DFT results

Calculations on triclinic TaMoO<sub>4</sub> (P-1) with DFT-HSE06 yield a mean atomic volume of 11.6 Å3/atom. Calculations on SrAcAlTiO6 (R3m) with DFT-HSE06 yield a calculated E<sub>g</sub>^dir of 4.18 eV, a calculated band gap with SOC of 4.08 eV, a mass density of 6.94 g/cm3 and an energy relative to the most stable decomposition products of 7 meV atom⁻¹. With DFT-r2SCAN, we obtain for Li7AsO2 (Fd-3m) an incompressibility of 59 GPa. Calculations on a (21-30)-oriented surface of hexagonal calcium zinc oxysulfide (P6<sub>3</sub>mc) with DFT-r2SCAN yield a surface energy per unit area of 0.79 J/m2. With r²SCAN+D4, we obtain for trigonal V<sub>3</sub>Se<sub>3</sub>I (P3m1) an energy per unit area required to peel a layer from the bulk of 18.0 meV/Å². With DFT-r2SCAN, we obtain for a (110)-oriented surface of triclinic Mg<sub>2</sub>TlSn<sub>2</sub>As<sub>5</sub> (P1) a surface energy per unit area of 0.65 J/m2. Calculations on Hf3GaN (Cmcm) with DFT-r2SCAN yield a calculated energy band gap of 0.00 eV. Calculations on alpha-PbO2-type tin dioxide (Pbcn) with DD-RSH-CAM with spin-orbit coupling yield a calculated DD-RSH-CAM minimum direct gap minus fundamental gap of 0.00 eV. Calculations on rhombohedral gallium ferrite (R-3) with DFT-HSE06 yield a ΔH<sub>f</sub> of -1.81 eV/atom. With DFT-PBEsol, we obtain for a (321)-oriented surface of cubic Rh<sub>3</sub>In<sub>5</sub>Te<sub>2</sub> (I-43m) a surface energy per unit area of 0.83 J/m2. With r²SCAN+rVV10, we obtain for tetragonal Sr<sub>5</sub>Ir<sub>4</sub>As<sub>4</sub>Br<sub>2</sub>F<sub>4</sub> (I4/mmm) a ΔH<sub>f</sub> of -2.13 eV/atom. Calculations on a (110)-oriented surface of δ-NiIn (spin-restricted) with DFT-r2SCAN yield a work function Φ of 4.55 eV. Calculations on trigonal NiCuSb<sub>2</sub> (P-3m1) with DFT-r2SCAN yield a shear elastic modulus of 43 GPa and a Young's modulus of 114 GPa. With r²SCAN+rVV10, we obtain for RbAsS6 (Pmn21) a mean atomic volume of 27.5 Å3/atom. Calculations on orthorhombic RaAgBiTe<sub>3</sub> (Cmcm) with r²SCAN+rVV10 yield a net magnetic moment μ of 0.00 Bohr magnetons per atom. With DFT-HSE06, we obtain for K8Mg7InOF23 (P4mm) a calculated band gap with SOC of 6.02 eV. Calculations on Sr9Fe5WO21 (Cm) with r²SCAN+U yield a mass density of 5.69 g/cm3, an energy relative to the most stable decomposition products of 7 meV atom⁻¹ and a N(E<sub>F</sub>) of 0.05 per eV per atom. Calculations on monoclinic ZrW<sub>3</sub>Re<sub>4</sub>N<sub>12</sub> (C2/m) with DFT-PBEsol yield a net magnetic moment μ of 0.00 Bohr magnetons per atom. With r²SCAN+rVV10, we obtain for trigonal Pb<sub>8</sub>Tb<sub>18</sub>I<sub>18</sub>Cl (P-3m1) an incompressibility of 25 GPa. With r²SCAN+rVV10, we obtain for a (11-22)-oriented surface of hexagonal Sc<sub>5</sub>Bi<sub>3</sub> (P6<sub>3</sub>/mcm) a surface energy per unit area of 1.04 J/m2. Calculations on Eu2CBi (Cc) with r²SCAN+rVV10 yield a mass density of 8.16 g/cm3, an energy relative to the most stable decomposition products of 70 meV atom⁻¹, a cohesive energy of 4.48 eV/atom and a N(E<sub>F</sub>) of 0.18 per eV per atom. Calculations on Ti2HgO (R-3m) with DFT-r2SCAN yield a ΔH<sub>f</sub> of -1.38 eV/atom. Calculations on tetragonal Cs<sub>2</sub>MgI<sub>2</sub>Cl<sub>2</sub> (I4/mmm) with DFT-HSE06 yield a calculated E<sub>g</sub>^dir of 4.50 eV. With DFT-r2SCAN, we obtain for monoclinic Na<sub>12</sub>Nb<sub>4</sub>O<sub>15</sub>(O<sub>2</sub>) (Cm) a self-trapped hole level depth of 2.54 eV and a self-trapped hole (STH) binding energy of 1.28 eV.